Calculated properties

Compound	Space group	Case	Theory	Remark	Result
bulk ZnO (P63mc) in which gallium occupies 6.25% of the zinc positions (impurity density 2.6×10²¹ cm⁻³)	-	periodically doped with neutral impurities, r2SCAN cell parameters from before doping, excluding SOC	HSE06 on r2SCAN geometries	not checked against measurements	energy shift upon doping of the lowest component of the split valence band maximum -0.610 eV; SW of the lowest VBM sublevel 9 %; Ev(doped) − Ev(undoped) for the second-lowest sublevel of the split edge -0.046 eV; spectral weight w of the second-lowest-lying state split from the VB edge 81 %
NiCl2(10-14)	-	reaction Ni* + 2 Cl* + 2 pyridine(g) → Ni vacancy + NiCl2(py)2(g) (py = pyridine) at a top Ni atom (originally bonded to 5 Cl), in-plane supercell area: 1.44 nm2	ωB97M-V//r2SCAN+rVV10	not checked against measurements; a structure isn't fully relaxed; another spin state is close in energy	overall reaction energy per atom removed 0.80 eV
B-doped wurtzite AlN with B on 2.08% of cation sites	-	zero external stress, random alloy modelled by one Al47BN48 SQS	HSE06 on r2SCAN+rVV10 geometries	this method missed its lab check	calculated energy gap (counting any defect levels) 5.6 eV
W	Im-3m	C trapped at a vacancy, vacancies in equilibrium, under 1 bar each of CH4 and H2, if no compound forms	PBEsol on rescaled r2SCAN geometries	not checked against measurements	base-10 logarithm of the solid solubility of carbon at 100 °C in atoms per matrix atom -49.9; base-10 logarithm of the solid solubility of carbon at 400 °C in atoms per matrix atom -25.0; base-10 logarithm of the solid solubility of carbon at 800 °C in atoms per matrix atom -13.2
Ru(0001) under a methylated silica monolayer that faces it with 4 methyl groups per Si8O12 cell	-	model low-k film	DFT-r2SCAN	not checked against measurements; an idealized interface	work of adhesion 0.043 J/m2
a free-standing (-111) film of 5 cation layers cut from monoclinic (P21/c) Hf0.5Zr0.5O2	-	Hf and Zr in alternate planes, with 4 × (O added as a peroxide) on each face per 44 Å² cell	r2SCAN+rVV10	not checked against measurements; the k-mesh can miss a band edge	EEA from the bulk CB edge on the high-vacuum-level side of the film 4.63 eV; E_vac − E_CBM(bulk) at the face with the lower vacuum level 4.58 eV
Al:HfO2 in the non-polar Pbcn phase, with Al on 18.8% of cation sites and compensating V_O on 4.69% of O sites	-	zero external stress, random alloy modelled by one Hf26Al6O61 SQS	r2SCAN+rVV10	-	average Bader charge of Al 2.59 e; average Bader charge of Hf 2.72 e; average Bader charge of O -1.42 e
zinc-blende Ge0.5Si0.5	-	Ge-site Se (Se_Ge), ordered cell, defect charge +2, defect density 1e20 cm⁻³, scattering by free carriers not included	PBEsol (partly with r2SCAN force constants) + T-matrix and Boltzmann transport	the same calculation in r2SCAN missed its lab check on dopants that give free carriers; from a small supercell, whose images affect the defect strongly; the real, disordered material conducts heat much less well	κ_lat at 300 K with the defects modeled as pure mass disorder 108 W/(m·K); κ_lat at 300 K with the defect modeled as a pure force-constant perturbation 85.0 W/(m·K)
Ta	Im-3m	free-standing 0.46 nm diameter [100] nanowire, 3 atoms per repeat, 300 K, current along the wire	PBEsol on rescaled r2SCAN geometries	not checked against measurements; functionals differ widely on its moments; very sensitive to the Fermi level	Sharvin conductance 2.48 G₀; ballistic electrical conductance divided by cross-section area 1.19 ×10¹⁵ S/m²; ballistic G/A as a fraction of the bulk value 0.642; σ/σ_bulk (same constant τ) 0.422
La-doped wurtzite GaN with La on 16.7% of cation sites	-	(0001) film, biaxial strain ε = +2%, one Ga40La8N48 quasirandom cell, no domain walls	r2SCAN+rVV10	this method missed its lab check	effective d33 of a film clamped by its substrate, along the film normal 4.29 pm/V
reaction Al(hfac)Cl* → AlCl* + hfac* on Al-terminated θ-CuAl2(001)	-	hfac: hexafluoroacetylacetonate	r2SCAN+rVV10//rev-vdW-DF2	this method puts whole depositions too far uphill; the surface itself rearranges	ΔE of reaction with adsorbates at infinite separation 0.57 eV
I atom elimination from SeI3 upon gas-phase electron capture to leave the SeI2⁻ anion	-	-	B2GP-PLYP-D3(BJ)//ωB97X-D3(BJ)	not checked against measurements	thermochemical threshold Eth(0 K) -2.08 eV
bare Si(100), with buckled dimers (p(2×2))	-	C atom (in CH3; bonded to 3 H, and to Si of the surface) of reacted AlHMe2 (split into CH4Al (on Si) and CH3 (on Si)), coverage 0.85 per nm²	PBEsol ΔSCF on r2SCAN+rVV10 geometries	its lab check passed, but had no case like this; other products may be lower	C 1s core-level binding energy (CLBE, from the surface's pre-adsorption vacuum level, aligned to one measured peak) 288.86 eV
Ta2C	P-3m1	W migration by the vacancy mechanism, on Ta's site, paired with a vacancy of Ta	PBEsol on r2SCAN geometries	not checked against measurements	impurity–vacancy binding energy (positive if attractive) 0.15 eV
the gas-phase dissociation CrO2(OH)⁻ → CrO(OH)⁻ + O	-	-	ωB97M-V//ωB97X-D3(BJ)	not checked against measurements; unsure, as CCSD(T) disagrees; the double hybrid and the other functionals disagree	ΔE of dissociation at 0 K 5.97 eV
the gas-phase dissociative electron attachment e⁻ + YCl2(NHMe) → YCl(NHMe) + Cl⁻	-	-	PBE0-D3(BJ)//ωB97X-D3(BJ)	not checked against measurements	thermochemical threshold Eth(0 K) 1.80 eV
reaction of [NbO(OH)3(H2O)2] with C2H8O7P2 in water to give [NbO(C2H6O7P2)(OH)(H2O)2] and 2 H2O	-	ligand, in any protonation state: 1-hydroxyethane-1,1-diphosphonate	ωB97M-V/C-PCM//B3LYP-D4 with no outer waters	not checked against measurements, and ωB97M-V/SMD's mean absolute error on binding constants is 8.1 log units	logarithmic equilibrium constant log K at 25 °C 12.7
Ni(Me-amd)2 adsorbed on Ni/Si-terminated NiSi(111)	-	Me-amd: N,N'-dimethylacetamidinate	r2SCAN+rVV10//rev-vdW-DF2	the same calculation in rev-vdW-DF2 missed its lab check on binding energies	free energy of adsorption with harmonic vibrational contributions at 200 °C and 10 Pa -3.48 eV; free energy of adsorption with harmonic vibrational contributions at 300 °C and 10 Pa -3.11 eV; free energy of adsorption with harmonic vibrational contributions at 400 °C and 10 Pa -2.74 eV
a-In–Ga–Zn–O with cation ratio In:Ga:Zn = 2:1:2	-	Zn atom (bonded to 3 O at 1.86 to 1.89 Å), sample 1, generated by quenching, no defect introduced	HSE06 on r2SCAN geometries	such values missed their lab check; a learned potential made the glass	zinc-67 quadrupolar coupling C_Q 56.6 MHz
amorphous In-Ga oxide (In:Ga = 1:5)	-	Ga atom (bonded to 4 O at 1.84 to 1.90 Å), defect-free, quenched sample 1	HSE06 on r2SCAN geometries	such values missed their lab check; a learned potential made the glass	nuclear quadrupole coupling constant C_Q of ⁷¹Ga 21.2 MHz
bixbyite yttrium sesquioxide	-	vacant O site (Va_O), charge +1, spin 1/2, about C1 symmetry, nucleus: Y with 5 O at 2.21 to 2.31 Å, with the most spin	DD-PBE0 on HSE06 geometries	hardly checked against measurements for such a metal; the orbital term is left out, and may be large; the isotropic part lacks core polarization	isotropic HFCC of ⁸⁹Y -60.7 MHz; A_dip(⁸⁹Y) (A∥ = A_iso + 2A_dip) -6.24 MHz
amorphous Al2O3 with 7.2 OH per nm²	-	O atom (bonded to C, and to Al of the surface) of intact adsorbed HCOOH, coverage 0.90 per nm²	r2SCAN on r2SCAN+rVV10 geometries	one small patch, and a learned potential made the glass; the surface is metastable, as it has a lower form; at best metastable, as a reacted form is lower	net Bader charge of the oxygen atom in the ground state -1.28 e; Q_Bader of O (final state, incl. core-hole charge) -0.73 e; screening electrons gained by the adsorbate with the core hole (Bader count, which overstates charge transfer) 0.12
fluorinated monoclinic HfO2(001) surface with 7.6 bridging F atoms per nm²	-	surface Hf atom (bonded to 4 O and 2 F, and to Cl of the adsorbate; 1.0 Å below the adsorbate-free surface's top heavy atom) beside intact adsorbed MoO2Cl2, adsorption density 0.95 nm⁻²	HSE06 ΔSCF on r2SCAN+rVV10 geometries	its lab check passed, but had no case like this; one of several forms of this termination; the surface is metastable, as it has a lower form; partly dissociated, with a bond stretched by over 18%; its calibration, in a metal, may not carry over; less sure for a transition metal in a compound	Hf 4f7/2 core-level binding energy (CLBE, from the surface's pre-adsorption vacuum level, aligned to one measured peak) 23.23 eV
hexagonal lanthanum sesquioxide	-	La-site Sb (Sb_La), O site (4 × La, 2.37–2.45 Å), q = +2	DFT-r2SCAN	such values missed their lab check, which had only other elements	initial-state La 3d core-level shift (CLS) in binding energy vs. pristine bulk, mean over 3 atoms 2.6 Å from the defect centre 0.21 eV; defect-induced change in the 3d binding energy of one lanthanum atom 4.2 Å from the center of the defect (initial-state model, relative to the perfect crystal) 0.10 eV; initial-state La 3d core-level shift (CLS) in binding energy vs. pristine bulk, mean over 2 atoms 4.3 Å from the defect centre 0.44 eV; defect-induced change in the 3d binding energy of one lanthanum atom 5.4 Å from the center of the defect (initial-state model, relative to the perfect crystal) -0.02 eV
atomic O adsorbed on Ru(0001) precovered with 1.9 chd per nm²	-	1.59 nm² cell, chd: 1,3-cyclohexadiene	r2SCAN+rVV10//rev-vdW-DF2	the same calculation in rev-vdW-DF2 missed its lab check on clean surfaces	ΔEf [H2O(g)/H2(g) reference] -0.75 eV
amorphous gallium zinc oxide with an atomic Ga:Zn ratio of 1:1	-	Zn atom (bonded to 4 O at 1.93 to 2.04 Å), sample 2, generated by quenching, no defect introduced	HSE06 on r2SCAN geometries	such values missed their lab check; a learned potential made the glass	zinc-67 quadrupolar coupling C_Q 13.4 MHz
Σ41 (443)[1-10] symmetric tilt grain boundary in fcc Al	-	-	RPBE	the same calculation in r2SCAN missed its lab check	grain-boundary energy, γGB 0.375 J/m2
a-In–Ga–Zn–O with cation ratio In:Ga:Zn = 1:3:6	-	nearest metal to an H on metal at an O vacancy holding one H (charge +1)	LAK ΔSCF on r2SCAN geometries	not checked against measurements; a learned potential made the glass; some sites include a lasting rearrangement of the glass	dispersion (1 s.d.) of gallium 2p core-level shifts among the 8 such sites occupied by gallium 0.28 eV
amorphous gallium zinc oxide with an atomic Ga:Zn ratio of 5:1	-	Ga atom (neighbours O at 1.82, 1.83 and 1.89 Å; nearest metal Ga at 2.72 Å; 1.71 Å from the defect) with the most spin in its sphere at an O vacancy (charge +1; the missing O was bonded to 3 Ga; nearest metals Ga at 1.6 Å, Ga at 1.7 Å, Ga at 2.6 Å, Ga at 3.3 Å and Ga at 3.4 Å)	LAK on r2SCAN geometries	a learned potential made the glass; the structure isn't a minimum in HSE06; this form is never the stable one in HSE06	l = 0 component of the spin population in the atom's PAW augmentation sphere 0.050 electrons; p component of the local spin magnetization in the PAW sphere 0.087 electrons; d spin density integrated over the atom's PAW sphere 0.011 electrons
gas-phase reaction VO(OEt)3 → VO(OEt)2 + OEt	-	-	CCSD(T)//PBE0-D3(BJ)	not checked against measurements	bond dissociation enthalpy at 298 K 372.3 kJ mol⁻¹
the reaction CH3C(CH)N* + O* → CH3C(C)N* + OH* on Co(0001)	-	-	RPBE//rev-vdW-DF2	not checked against measurements	ΔE of reaction with adsorbates at infinite separation 0.37 eV
Na3Pt4Ge4	I-43m, no. 217	r2SCAN-optimized geometry	DFT-r2SCAN	-	ρλ at constant λ 24.7 ×10⁻¹⁶ Ω m²